DFT results

crystal & space group & system & theory & result \\
\hline
hexagonal Ga$_{4}$Mg$_{7}$ & #187 & Pb atom occupying a Ga lattice site (PbGa) (11-fold site), 1/12 substitution & r²SCAN & cell parameter a 8.947 Å; unit-cell parameter c 3.240 Å; mean distance between the dopant and its 11 nearest neighbours 3.045 Å; atomic volume change ΔΩ/Ω$_{0}$ 2.027 % \\
YB6 & Pm-3m & In substituting for Y, 1 in 8 & r²SCAN & ΔE$_{sub}$ 4.1 eV \\